Ge in P6_3/mmc, hexagonal-diamond structure, in tension along [0001], other stresses relaxed | r²SCAN | distance between the Ge-Ge neighbours that the load stretches most (at 0% tensile strain): 2.472 Å | distance between the Ge-Ge neighbours that the load stretches most (at 1% tensile strain): 2.489 Å | distance between the Ge-Ge neighbours that the load stretches most (at 2.5% tensile strain): 2.516 Å | distance between the Ge-Ge neighbours that the load stretches most (at 5% tensile strain): 2.564 Å | distance between the Ge-Ge neighbours that the load stretches most (at 7.5% tensile strain): 2.617 Å | distance between the Ge-Ge neighbours that the load stretches most (at 10% tensile strain): 2.671 Å